Task: estimate the PBEsol on rescaled r2SCAN geometries result for a free-standing 1.15 nm diameter [2-1-10] nanowire of Ta2N [P-3m1] (24 atoms per repeat, as Ta16N8).
Answer: highest atom-resolved magnetic moment 0.21 Bohr magnetons, minimum atomic magnetic moment m_min (negative when opposite to the largest moment) -0.17 Bohr magnetons and sum of local magnetic moments per 24-atom cell 0.14 Bohr magnetons

Q: What does r²SCAN give for an unsupported 1.16-nm-thick nanosheet with (111) faces, made of TiAl (titanium monoaluminide) [P4/mmm] (slab of 5 atomic layers, Miller indices based on the 4-atom cell) (remark: magnetic here, unlike the bulk, perhaps spuriously)?
A: The highest atom-resolved magnetic moment is 1.14 Bohr magnetons, the minimum atomic magnetic moment m_min (negative when opposite to the largest moment) is -0.73 Bohr magnetons and the sum of local magnetic moments per 10-atom cell is 2.06 Bohr magnetons.

Task: estimate the r²SCAN result for cleavage through a sheet of Cr on Cu sites in the (100) plane of Cu [Fm-3m] (3.92 Cr per nm² or 1 per 4 primitive cells of the plane, neutral cell, cut between atomic planes 1.79 Å apart).
Answer: largest site magnetic moment with the two halves pulled rigidly apart by 0.25 Å 3.29 Bohr magnetons, largest site magnetic moment with the two halves pulled rigidly apart by 0.45 Å 3.34 Bohr magnetons, largest site magnetic moment with the two halves pulled rigidly apart by 0.58 Å 3.37 Bohr magnetons, largest site magnetic moment with the two halves pulled rigidly apart by 0.65 Å 3.38 Bohr magnetons, largest site magnetic moment with the two halves pulled rigidly apart by 0.9 Å 3.42 Bohr magnetons and largest site magnetic moment with the two halves pulled rigidly apart by 1.4 Å 3.46 Bohr magnetons